Calculated properties

DFT-LDA gives Fe5Pt4Ni7 [Pmmm] a density of states within about 0.4 eV of the Fermi level of 1.033 states/eV per atom, a spin polarisation near the Fermi level of -45.46 % and a largest spin moment on one atom of 2.922 μB. vdW-DF3-opt1 predicts that a substitutional Nb impurity at the Mo site in W₇Mo [R3̄m, no. 166] (on 1 of 4 sublattice sites) (remark: doubtful: it includes the strain energy of another functional's geometry) has a substitution energy of -0.39 eV. HSE06 hybrid DFT gives SrCaPd2CuGe3 [P1] a volume of 20.5 Å³ per atom. SCAN predicts that a freestanding sheet of HBiSe₂O₆ [Cc, no. 9] (2 monolayers) (remark: doubtful) has an ionization potential of 6.20 eV. DD-r2SCANH predicts that a substitutional Cl impurity at the S site (site 2 of 2) in selenium monosulfide [P2₁2₁2₁, no. 19] (on 1 of 16 sublattice sites) has a theoretical widest gap near the Fermi level of 1.712 eV, a theoretical gap between filled and empty levels of 1.712 eV, a net spin moment of the cell of 1 μB and a largest spin moment on one atom of 0.356 μB. rev-vdW-DF2 predicts that the neutral H interstitial in Y₂Pt₂Pd₄B [I4/mmm, no. 139] (36-atom supercell) has a density of states within about 0.4 eV of the Fermi level of 0.383 states/eV per atom. MACE-MPA-0 (machine-learned potential) predicts that Ca₂Cu₃Zn [P6₃/mmc, no. 194] has an energy of formation of -0.16 eV per atom. r2SCAN+rVV10 gives LaCrS₃ [Pnma, no. 62] a largest spin moment on one atom of 2.883 μB. r2SCAN+rVV10 predicts that the (101̄1) surface plane of TaCo₆Si₆ [P6/mmm, no. 191] (3.6 Å thin film) has a theoretical band gap of 0.00 eV. MACE-MPA-0 (machine-learned potential) predicts that In₅As₂Sb₃ [C2/m, no. 12] has a bulk modulus of 50 GPa. HSE12s gives the (110) surface plane of Fe₅CoNi₄ [P4/mmm, no. 123] (7.0 Å thin film) a net moment of 2.17 μB per atom. PET-OMat-S (machine-learned potential) gives a substitutional S impurity at the Se site (next to 1 Ga and 3 Zn) in AgZn₂GaSe₄ [Pm, no. 6] (on 1 of 16 sublattice sites) a substitution energy of 0.00 eV. DFT (PBEsol) gives Ti₄WCo₃ [P4/mmm, no. 123] a bulk modulus of 195 GPa. DFT (PBEsol) predicts that a substitutional Au impurity at the Ni site (next to 3 Fe and 9 Ni) in FeCo₃Ni₈ [P3̄1m, no. 162] (on 1 of 24 sublattice sites) (remark: doubtful) has a net spin moment of the cell of 37.61 μB. HSE06 hybrid DFT gives BaMgO₂ [P4/nmm, no. 129] an energy of formation of -2.64 eV per atom. DFT (PBEsol) predicts that Fe₃Pd₄Co [I4/mmm, no. 139] has a density of states within about 0.4 eV of the Fermi level of 0.797 states/eV per atom, a spin polarisation near the Fermi level of -59.71 % and a largest spin moment on one atom of 3.053 μB. WC gives the (101̄0) surface plane of AlGeO₃ [P3̄1m, no. 162] (12.6 Å thin film) a theoretical band gap of 3.08 eV. vdW-DF2 gives the (101) surface of Mg5Pd4In4 [I4/m] (9.9 Å film) a density of states within about 0.2 eV of the Fermi level of 0.395 states/eV per atom. r2SCAN meta-GGA predicts that As substituting for S (next to 1 Mn and 2 Ni) in a sheet of MnNiS4 (1 in 24) (remark: doubtful) has a work function of 5.90 eV. MACE-MPA-0 (machine-learned potential) predicts that a neutral Zn vacancy in Zr₂AuZn [I4/mmm, no. 139] (32-atom simulation cell, with respect to the elemental phases) has a defect formation energy of 1.55 eV. r2SCAN meta-GGA gives Al₅P₃AsSb [R3m, no. 160] a hole mass (harmonic mean over directions) of 0.294 m_e. r2SCAN+D3(BJ) gives neutral antisite Hf on the vanadium sublattice (next to 3 Se and 3 Te) in Hf₃V₂Se₉Te [P3m1, no. 156] (45-atom supercell) a density of states within about 0.4 eV of the Fermi level of 0.310 states/eV per atom, a spin polarisation near the Fermi level of 66.99 %, a net spin moment of the cell of 6.144 μB and a largest spin moment on one atom of 1.721 μB. r2SCAN meta-GGA gives the (112̄0) surface plane of LiAuH₂ [R3̄m, no. 166] (11.0 Å thin film) an ionization potential of 4.90 eV. r2SCAN meta-GGA predicts that RbLiPdF₆ [P312, no. 149] (remark: doubtful) has a hole mass (harmonic mean over directions) of 6.796 m_e. HISS predicts that MgZn₂Se₃ [I4̄m2, no. 119] has a theoretical widest gap near the Fermi level of 3.194 eV and a theoretical gap between filled and empty levels of 3.194 eV. DFT (PBEsol) predicts that neutral antisite Ti on the Nb sublattice (site 2 of 3) in Nb₃TiC₂Ge₂ [P3m1, no. 156] (32-atom simulation cell, with respect to the elemental phases) has a defect formation energy of -0.58 eV. HSE06 hybrid DFT predicts that Co₂VSi₂ [I4/mmm, no. 139] (remark: doubtful: the cells may be in different spin or electronic states, so their differences needn't come from the stated change) has a density of states within about 0.4 eV of the Fermi level of 0.341 states/eV per atom. DFT (PBEsol) gives a neutral Mn vacancy (next to 6 Mn, 4 Ta and 4 V) in TaV2Mn3 [P4/mmm] (24-atom cell, from the pure elements) a defect formation energy of 2.29 eV. BLYP gives Cl substituting for O in Sr5Bi2O2 [P4/mmm] (1 in 8) (remark: doubtful: it includes the strain energy of another functional's geometry) a substitution energy of 2.22 eV. HSE06 hybrid DFT predicts that ZrTi₂Pd₃GeSi₂ [Cm, no. 8] has a median energy of the optical transitions of 3.070 eV. DFT (PBEsol) predicts that a substitutional Be impurity at the Si site (site 2 of 2) in silicon(IV) oxide [Ibam, no. 72] (on 1 of 12 sublattice sites) has a substitution energy of 6.32 eV. HSE06 hybrid DFT gives a neutral Ru-on-Y antisite in Y2RuNi3Ga4 [P-4m2] (30-atom cell) a density of states within about 0.4 eV of the Fermi level of 0.395 states/eV per atom.